At the RPBE + transition-state theory with r²SCAN vibrations level, Os2Al3 (I4/mmm) (0.2 at.% excess Al) (remark: the same calculation in r2SCAN missed its lab check on diffusion in compounds; a lower path may exist; uses lower magnetic states in which it wasn't relaxed) shows an Arrhenius activation energy of the c-axis mass-transport diffusion coefficient of Os (not the tracer coefficient) at 300 °C of 3.25 eV, a log₁₀ of the c-axis Os diffusivity for net mass transport (not the tracer diffusivity) in cm²/s at 100 °C of -48.4, a log₁₀ of the c-axis Os diffusivity for net mass transport (not the tracer diffusivity) in cm²/s at 300 °C of -33.1 and a log₁₀ of the c-axis Os diffusivity for net mass transport (not the tracer diffusivity) in cm²/s at 400 °C of -28.8.

According to PBE0-D3(BJ), the gas-phase reaction GeF4(OH2) → GeF4 + H2O has a r(Ge-O), leaving ligand, reactant geometry of 2.259 Å, a Wiberg-Mayer bond order to the leaving group (total) of 0.23, a relaxed bond force constant k$_{relaxed}$ for the bond that dissociates of 27 N/m, a Q$_{Bader}$(L), L = leaving ligand, reactant geometry of 0.08 e and a non-ZPE-corrected dissociation energy to fragments in their unrelaxed geometries of 69 kJ/mol.

At the r²SCAN+rVV10 level, a polar Pca2_1 Hf$_{0.5}$Zr$_{0.5}$O$_2$(001) slab between the (110) faces of two molybdenum electrodes shorted together (4 cation planes thick, ordered alloy, bcc Mo strained to fit the film, abrupt single-domain model, polarization counted from cubic fluorite, at the interface that the polarization points toward) (remark: not checked against measurements; the film reconstructed here) shows an interplanar distance from the film's interfacial cation layer to the nearest electrode plane of 2.57 Å, an intralayer buckling of the electrode's 1st layer of 0.30 Å, a Bader charge summed over the near half of the electrode, per interface area of 0.40 e/nm², an average Bader charge of the film's outermost O atoms of -1.26 e and a height of the film's outermost O atom relative to its last cation plane of 1.10 Å.

According to ωB97M-V/SMD//B3LYP-D4, the aqueous cleavage of the Si-O bond of Si(CH3)(OH)2-OSiH3 (a cluster model of a low-k organosilicate) by H3PO4 (3 further explicit waters, etchant at 1 mol/L, associative path) (remark: this method missed its lab check) has a ΔG‡ at 25 °C (maximum rise in G from the reactants or any prior minimum) of 85.2 kJ/mol, a log₁₀(k$_{TST}$/s⁻¹) per bond (25 °C, [etchant] = 1 M) of -2.1 and a log10 k$_{Eyring}$ (second order, per bond, k in L mol⁻¹ s⁻¹, dilute limit, 25 °C) of -2.1.

According to optB88-vdW//rev-vdW-DF2, scission of chemisorbed SiFI into adsorbed SiF and adsorbed I on CsCl-type RuSi(110) with Ru/Si termination (remark: the same calculation in rev-vdW-DF2 missed its lab check) has an E$_a$ from the adsorbed reactant of 0.09 eV.

According to CCSD(T)//ωB97X-D3(BJ), the gas-phase dissociative electron attachment e⁻ + MeCH=NH → CH2CHNH⁻ + H (parent molecule: ethanimine) (remark: not checked against measurements) has a thermochemical threshold at 0 K of 2.74 eV.

At the scalar-relativistic PBE0 level, a free pair of neutral vanadium and chromium atoms (lowest state found, referenced to the free atoms) (remark: not checked against measurements) shows an interaction potential at an internuclear distance of 0.5 Å of 1028.0 eV, an interaction potential at an internuclear distance of 0.6 Å of 525.9 eV, an interaction potential at an internuclear distance of 0.7 Å of 277.1 eV, an interaction potential at an internuclear distance of 0.8 Å of 151.3 eV, an interaction potential at an internuclear distance of 0.9 Å of 85.28 eV and an interaction potential at an internuclear distance of 1 Å of 48.20 eV.

According to r²SCAN+rVV10, Yb-doped rocksalt AlN with 33.3% of the cation sites substituted (no applied stress, one SQS realization with cell contents Al$_{32}$Yb$_{16}$N$_{48}$) has a mean net Bader charge of Al of 2.50 e, a mean net Bader charge of Yb of 1.93 e and a mean net Bader charge of N of -2.31 e.

At the scalar-relativistic MP2 level, an isolated pair of neutral Nb and Hg atoms (lowest electronic state found, relative to the separate atoms) (remark: not checked against measurements) shows an interaction potential at an internuclear distance of 0.35 Å of 10982.5 eV, an interaction potential at an internuclear distance of 0.9 Å of 436.1 eV, an interaction potential at an internuclear distance of 1 Å of 270.5 eV, an interaction potential at an internuclear distance of 1.1 Å of 172.3 eV, an interaction potential at an internuclear distance of 1.2 Å of 112.0 eV and an interaction potential at an internuclear distance of 1.3 Å of 73.96 eV.

According to LAK on r²SCAN geometries, an O atom (bonded to 1 In and 3 Zn; 3.74 Å from the defect) at interstitial H (charge -1; as H on metal; nearest metals In at 1.8 Å, Ga at 2.3 Å, Ga at 2.7 Å, Zn at 2.8 Å and Zn at 3.0 Å) in amorphous In-Ga-Zn oxide (In:Ga:Zn = 4:2:3) (remark: such values missed their lab check; a learned potential made the glass; usually not the lowest form at this charge) has a ¹⁷O quadrupolar coupling constant C_Q of 1.80 MHz.

At the PBE0-D3(BJ)//ωB97X-D3(BJ) level, the gas-phase dissociative ionization e⁻ + Li(Me-amd) → Li⁺ + Me-amd + 2 e⁻ (Me-amd: N,N'-dimethylacetamidinato) (remark: not checked against measurements) shows a thermochemical threshold at 0 K of 9.13 eV.

According to HSE06 ΔSCF on r²SCAN+rVV10 geometries, a C atom (in C3H9Si; bonded to 3 H and Si; one of 3 alike) of the adsorbed product of the step SiMe3(NMe2) → SiMe3* + NMe2* on bare (100)-oriented silicon surface with asymmetric dimers in a primitive (2×2) pattern (adsorbate coverage of 0.85 per nm²) (remark: its lab check passed, but had no case like this; the product may have lower forms) has a C 1s BE (vs. E$_{vac}$ of the adsorbate-free surface, one-point calibration to experiment) of 289.24 eV.

At the ωB97X-D3(BJ) level, the gas-phase reaction MoH2Cp2 + SiH3NHSiH3 → MoH(N(SiH3)2)Cp2 + H2 (second reactant: a molecular model of an imide bridge; surface modeled: silicon nitride) shows an entropy of reaction at 298 K and 1 bar of -82.6 J/(mol K) and a reaction zero-point energy change ΔE$_{ZPE}$ of -13.7 kJ/mol.

According to r²SCAN+rVV10, the ligand transfer F* + BCl3 → Cl* + BFCl2, which hands Cl to a top Ga atom (originally bonded to 3 F and 2 O; already with 1 Cl in place of as many F) on (010) surface of fluorinated β-Ga$_2$O$_3$, 11.6 F atoms/nm² (1.37 nm² surface cell) (remark: the ligand ends on another atom; the surface is metastable, as it has a lower form) has a Cl-Ga distance in the product between the atoms that were meant to bond of 3.51 Å.

According to r²SCAN+rVV10//rev-vdW-DF2, CH$_2$CHCH adsorbed on IrAl(110) exposing both Al and Ir atoms (remark: the same calculation in rev-vdW-DF2 missed its lab check) has a reaction energy of formation from gaseous CH$_4$ and gaseous H$_2$ of 3.05 eV.

At the HSE06 on r²SCAN geometries level, an In atom (neighbours O at 2.04, 2.06, 2.13, 2.20 and 2.23 Å; nearest metal Ga at 2.86 Å; 3.81 Å from the defect) at an O vacancy (charge +1; the missing O was bonded to 2 In and 2 Ga; nearest metals Ga at 1.9 Å, In at 2.1 Å, Ga at 2.5 Å, In at 2.6 Å and Ga at 3.4 Å) in low-density amorphous InGaZnO$_4$ (5.53 g/cm³) (remark: not checked against measurements; a learned potential made the glass; this method's Ga and In couplings were 30 to 70% too small in two measured radicals; the isotropic part lacks core polarization; this form is never the stable one in HSE06) shows an isotropic hyperfine interaction with the indium-115 nucleus of 43.0 MHz, a principal ¹¹⁵In hyperfine coupling constant of least magnitude of 42.1 MHz, a principal hyperfine parameter A$_{ii}$ of ¹¹⁵In (second largest in magnitude) of 42.3 MHz and a ¹¹⁵In A-tensor principal value (largest by absolute value) of 44.6 MHz.